3 × 10¹⁶ cm⁻³ doped, 0.6 µm thick GaAs layer; PBE bands matched to HSE06, with golden-rule ionisation and PBE phonon scattering in an energy-diffusion equation; electric field at α$_{p}$ = 10⁴ cm⁻¹: 0.296 MV/cm